DFT results

Task: estimate the DFT (LDA) result for theta-MnN (+1.6% isotropic strain within the (001) plane).
Answer: magnetic moment per atom 0.00 μB/atom

Task: estimate the DD-PBE0 result for Zn4SSe2Te in Pmm2, No. 25 (strained +3.6% in shear between [100] and [010]).
Answer: theoretical band gap Eg 1.99 eV

Q: What does DFT (LDA) give for GeSb2STe3 in R3m, No. 160?
A: The theoretical band gap Eg is 0.20 eV.

Task: estimate the DFT-PBEsol result for ScTeSe in Cm, No. 8.
Answer: mean atomic volume 26.1 Å³ per atom

Task: estimate the r²SCAN+SOC result for PdNiO2 in R-3m.
Answer: mean atomic volume 10.6 Å³ per atom

Task: estimate the DFT (LDA) result for Zn2GeSiN4 in I-4, No. 82 (remark: doubtful).
Answer: direction-averaged hole mass mh (harmonic mean) 1.249 mₑ

Q: What does DFT (r2SCAN) give for YZrCu2Al2 in P-6m2, No. 187?
A: The average DOS within approximately ±0.2 eV of the Fermi level is 0.808 states/eV per atom.

Q: What does OFR2 give for Ta2AuMg in P4/mmm, No. 123 (fixed Ta2AuAl cell)?
A: The average DOS within approximately ±0.2 eV of the Fermi level is 0.588 states/eV per atom and the mean carrier speed at the Fermi energy is 5.264 10⁵ m/s.

Q: What does DFT (r2SCAN) give for Y2O2S in C2/c?
A: The εs is 23.4.
In experiments on Y2O2S (P-3m1), the static permittivity is 18 (approximate value).

Task: estimate the DFT-PBEsol result for La3SnP4 in Pm-3m.
Answer: ΔEf -1.08 eV atom⁻¹

Task: estimate the DFT-PBEsol result for TaNb3AsSb3 in Pmm2, No. 25.
Answer: lowest zone-center optical phonon frequency (negative if imaginary) 54.53 1/cm

Task: estimate the PET-MAD-S 1.6 (machine-learned potential) result for Pd5Sn in C2/m, No. 12.
Answer: ΔEf -0.36 eV atom⁻¹

Q: What does DFT (r2SCAN) give for scheelite-type ZrSiO4 (P = 10 GPa)?
A: The theoretical direct gap Eg,dir is 4.965 eV.

Task: estimate the DFT (r2SCAN) result for Cd3HgSTe3 in P3m1.
Answer: mean atomic volume 32.7 Å³ per atom

Task: estimate the DFT-PBEsol result for Sn2Ge5Si in R3m, No. 160 (remark: without LO-TO splitting).
Answer: highest phonon wavenumber at q = 0 (without LO–TO splitting) 342 1/cm

Q: What does DFT (LDA) give for V3Co2Ir in C2/m, No. 12?
A: The theoretical band gap Eg is 0.00 eV.

Task: estimate the DFT-PBEsol result for BaSr2Te3 in P-3m1, No. 164.
Answer: mean atomic volume 37.9 Å³ per atom

Q: What does r²SCAN+rVV10 give for PbTi4O9 in C2, No. 5?
A: The electron band mass is 4.02 mₑ.

Task: estimate the hybrid DFT (HSE06) result for K2PtS2 in Cmc21.
Answer: theoretical band gap Eg 2.45 eV

Q: What does mTASK give for Li2TlAs in Fm-3m, No. 225?
A: The direction-averaged hole mass mh (harmonic mean) is 0.064 mₑ.

Task: estimate the DFT-PBEsol result for KAgTe in P4/nmm, No. 129 (remark: doubtful).
Answer: εs 12.3

Q: What does PET-OMAD-S (machine-learned potential) give for Pd2PtAl in P4/mmm, No. 123?
A: The bulk modulus B is 195 GPa.

Q: What does DFT-PBEsol give for Rb4Li4TeSe3 in I4mm, No. 107?
A: The ΔEf is -1.16 eV atom⁻¹.

Q: What does r²SCANh+SOC give for orthorhombic CsPbBr3 in Pnma, No. 62 (under uniaxial strain of -2.4% in the [100] direction)?
A: The theoretical band gap Eg is 3.25 eV.